Computed values

- Si(100)-(2×1), with one Cl on each dimer atom, reaction SnCl4 → SnCl3* + Cl* (opening one of the surface's Si-Si bonds), 1.18 nm² cell: rev-vdW-DF2//r2SCAN+rVV10 (remark: r2SCAN+rVV10 missed its lab check on barriers; an approximate top, which may be no true saddle; its electronic state is in doubt) activation barrier relative to the adsorbed state 1.77 eV, TS energy relative to separated reactants 1.48 eV
- bare Cu(111), reaction C12H28NSi* + H2O → SiMe2(nOct)(NMe2) + OH* at a full inhibitor layer of (dimethylamino)dimethyl(octyl)silane (bound by SiMe2(nOct)(NMe2) → SiC12H28N* + ½ H2; 1.3 per nm²), 1.48 nm² cell: r2SCAN+rVV10 (remark: this method missed its lab check on layers' densities and losses; crowded by its periodic images) activation barrier relative to the adsorbed state 1.02 eV, TS energy relative to separated reactants 0.63 eV
- a-HfO₂ with an OH site density of 6.7 sites/nm², reaction CoCp(CO)2 → Co(C5H5)(CO)* + CO (CoCp(CO)2 = dicarbonyl(cyclopentadienyl)cobalt), 1.19 nm² cell: r2SCAN+rVV10 (remark: this method missed its lab check on barriers; a higher saddle may lie on the way; one patch of a glass that a learned potential made; other bonds change too; the saddle may be that of another motion) activation barrier relative to the adsorbed state 1.58 eV, TS energy relative to separated reactants 0.56 eV
- α-cristobalite SiO₂(101) surface with 4.9 OCH₃ groups per nm², reaction OMe* + RuO4 → RuO4(OMe)* (bound by one of its O in the place of that OMe), 1.63 nm² cell: optB88-vdW//r2SCAN+rVV10 (remark: r2SCAN+rVV10 missed its lab check on barriers) activation barrier relative to the adsorbed state 1.26 eV, TS energy relative to separated reactants 0.73 eV
- bare Pt(111) slab, reaction C4H9S* → C4H8 + SH* at a full inhibitor layer of butanethiol (bound by BuSH → C4H9S* + ½ H2; 5.4 per nm²), 1.67 nm² cell: optB88-vdW//r2SCAN+rVV10 (remark: r2SCAN+rVV10 missed its lab check on layers' densities and losses; a higher saddle may lie on the way; the reference surface relaxed to a lower form) energy barrier 1.65 eV
- bare TiN(100), reaction Mo(CO)6 → Mo(CO)5* + CO* at a full inhibitor layer of butylphosphonic acid (bound by BuPO3H2 → PC4H10O3* + ½ H2; 5.6 per nm²), less one molecule per cell,, 1.78 nm² cell: rev-vdW-DF2//r2SCAN+rVV10 (remark: not checked against measurements; a surface atom is drawn up, over an unknown barrier; from a constrained structure, not a true saddle; its electronic state is in doubt) activation barrier relative to the adsorbed state 6.30 eV
- (0001) surface of ruthenium with all fcc hollow sites occupied by hydrogen atoms, reaction Ru(tmm)(CO)3 → Ru(CO)3* + tmm* (Ru(tmm)(CO)3 = tricarbonyl(trimethylenemethane)ruthenium), 1.01 nm² cell: rev-vdW-DF2//r2SCAN+rVV10 (remark: r2SCAN+rVV10 missed its lab check on barriers; the saddle may be that of another motion) activation barrier relative to the adsorbed state 1.64 eV, TS energy relative to separated reactants 1.23 eV
- a-InGaZnO₄ with an OH site density of 6.9 sites/nm², reaction O-H* + RuO4 → O-RuO3(OH)*, 1.16 nm² cell: rev-vdW-DF2//r2SCAN+rVV10 (remark: r2SCAN+rVV10 missed its lab check on barriers; one patch of a glass that a learned potential made; the slab has a lower form) activation barrier relative to the adsorbed state 1.18 eV, TS energy relative to separated reactants 0.54 eV
- amorphous MoO3 with 4.1 OH per nm² (a model of molybdenum's native oxide), reaction Hf(MeCp)2Me2 → HfC13H17* + CH3* (Hf(MeCp)2Me2 = dimethylbis(methylcyclopentadienyl)hafnium), 1.46 nm² cell: optB88-vdW//r2SCAN+rVV10 (remark: r2SCAN+rVV10 missed its lab check on barriers; a higher saddle may lie on the way; a spin crossing wasn't calculated; its electronic state is in doubt; one patch of a glass that a learned potential made; the path was followed in a higher electronic state) activation barrier relative to the adsorbed state 0.76 eV, TS energy relative to separated reactants -0.39 eV
- Si0.5Ge0.5(100)-(2×1), with one H on each dimer atom, reaction Ge-H* + SiH3Cl → Ge-SiH3* + HCl, 1.22 nm² cell: ωB97M-V//r2SCAN+rVV10 (remark: r2SCAN+rVV10 missed its lab check on barriers; one random arrangement of the alloy) activation barrier relative to the adsorbed state 1.93 eV, TS energy relative to separated reactants 1.58 eV
- bare CoSi₂(111) slab with a Si-Co-Si top trilayer, reaction aniline → NHPh* + H* (by N-H scission), 1.10 nm² cell: rev-vdW-DF2//r2SCAN+rVV10 (remark: r2SCAN+rVV10 missed its lab check on barriers) activation barrier relative to the adsorbed state 0.92 eV, TS energy relative to separated reactants -0.12 eV
- bare W(110), reaction MoCl5 → MoCl4* + Cl* at a full inhibitor layer of acetone (bound by acetone → C3H5O* + ½ H2; 4.7 per nm²), 1.48 nm² cell: r2SCAN+rVV10 (remark: not checked against measurements; an unconfirmed saddle; the adsorbed precursor is ionized, so this holds only at about one per cell; the inhibitors move aside, over an unknown barrier) activation barrier relative to the adsorbed state 0.54 eV
- bare Mo(110), reaction C6H13S* → C6H13* + S* at a full inhibitor layer of hexanethiol (bound by HexSH → C6H13S* + ½ H2; 5.9 per nm²), 1.54 nm² cell: rev-vdW-DF2//r2SCAN+rVV10 (remark: r2SCAN+rVV10 missed its lab check on layers' densities and losses) energy barrier 0.68 eV
- a-Al₂O₃ with an OH site density of 7.2 sites/nm², reaction O-H* + AsH3 → O-AsH2* + H2 (with that O pulled off the surface in the product's settled form, so that the unit has no bond to the surface), 1.11 nm² cell: rev-vdW-DF2//r2SCAN+rVV10 (remark: r2SCAN+rVV10 missed its lab check on barriers; a lower path may exist; one patch of a glass that a learned potential made; the slab has a lower form) activation barrier relative to the adsorbed state 1.82 eV, TS energy relative to separated reactants 1.47 eV
- amorphous RuO₂ film on Ru(0001) bearing 3.8 OH/nm² (model of the native oxide on Ru), reaction C4H12NSi* + H2 → C4H13NSi + H* at a full inhibitor layer of bis(dimethylamino)dimethylsilane (bound by SiMe2(NMe2)2 + H* → SiC4H12N* + C2H7N; 1.9 per nm²), 1.57 nm² cell: r2SCAN+rVV10 (remark: this method missed its lab check on layers' densities and losses; one patch of a glass that a learned potential made; the reference surface relaxed to a lower form) activation barrier relative to the adsorbed state 2.01 eV, TS energy relative to separated reactants 1.96 eV, energy change of reaction from isolated reactants to adsorbed products 0.52 eV, ΔE_rxn (separated reactants → separated products) 2.53 eV, reaction energy between isolated reactants and isolated products, surface annealed 2.32 eV, energy cost of desorbing the volatile by-product 2.01 eV
- amorphous Si₃N₄ with F and NH surface densities of 4.3 and 4.3 nm⁻², respectively, reaction F* + Hf(NEtMe)4 → NEtMe* + HfF(NEtMe)3 (Hf(NEtMe)4 = tetrakis(ethylmethylamido)hafnium), 1.16 nm² cell: ωB97M-V//r2SCAN+rVV10 (remark: r2SCAN+rVV10 missed its lab check on barriers; crowded by its periodic images; its edge-sharing tetrahedra may be unusually reactive; one patch of a glass that a learned potential made; the slab has a lower form) activation barrier relative to the adsorbed state 0.97 eV, TS energy relative to separated reactants -0.54 eV
- hexagonal La₂O₃(0001) surface with a hydroxyl density of 10.0 OH/nm², reaction Ru(dmbd)(CO)3 → Ru(dmbd)(CO)2* + CO (Ru(dmbd)(CO)3 = tricarbonyl(2,3-dimethylbutadiene)ruthenium), 1.20 nm² cell: r2SCAN+rVV10 (remark: this method missed its lab check on barriers; a lower path may exist; the slab has a lower form; the surface has many forms, and lower ones may exist) activation barrier relative to the adsorbed state 1.41 eV, TS energy relative to separated reactants 0.57 eV
- bare cubic TaN(100), distorted, reaction C2H3O2* → C2H3O* + O* at a full inhibitor layer of acetic acid (bound by AcOH → C2H3O2* + ½ H2; 5.2 per nm²), 1.54 nm² cell: RPBE//r2SCAN+rVV10 (remark: r2SCAN+rVV10 missed its lab check on layers' densities and losses; a structure isn't fully relaxed; the ideal slab's distortion is peculiar to this cell) energy barrier 2.26 eV
- AlN(0001) with θ(NH₂) = 0.75 and θ(NH₃) = 0.25 on top-layer Al, holding the chemisorbed fragment from N-H* + MoO₂Br₂ → N-MoO₂Br* + HBr, reaction MoO2Br* + H2 → MoHO2* + HBr, 1.00 nm² cell: rev-vdW-DF2//r2SCAN+rVV10 (remark: not checked against measurements; an unconfirmed saddle; the polar slab has an unscreened field; the precursor's own reaction is doubtful) activation barrier relative to the adsorbed state 1.48 eV, TS energy relative to separated reactants 1.40 eV
- (0001) surface of cobalt with all fcc hollow sites occupied by hydrogen atoms, reaction Ru(tmm)(CO)3 → C7H5O3Ru* + H* (by C-H scission; Ru(tmm)(CO)3 = tricarbonyl(trimethylenemethane)ruthenium), 0.84 nm² cell: RPBE//r2SCAN+rVV10 (remark: r2SCAN+rVV10 missed its lab check on barriers) activation barrier relative to the adsorbed state 2.79 eV, TS energy relative to separated reactants 3.06 eV
- bare NiSi(010), in the setting Pnma, whose b is the shortest axis, reaction Hf(NMe2)4 → Hf(NMe2)3* + NMe2* (Hf(NMe2)4 = tetrakis(dimethylamido)hafnium) at a full inhibitor layer of butanethiol (bound by BuSH → C4H9S* + H*; 4.4 per nm²), 1.13 nm² cell: rev-vdW-DF2//r2SCAN+rVV10 (remark: not checked against measurements; crowded by its periodic images; from a constrained structure, not a true saddle; the slab has a lower form) activation barrier relative to the adsorbed state 4.71 eV